Simulation summary

| Compound | Space group | Method | Calculated band gap [eV] |
|---|---|---|---|
| Cr₃GaN | P4̄m2, no. 115 | DFT (r2SCAN) | 0.0 |
| NbO2(ClO2) | C2 | r2SCAN+rVV10 | 2.2 |